Computed values

- KAgBr2(10-10) in P-3m1, film thickness 7.3 Å: DFT-PBEsol CBM depth below vacuum 3.1 eV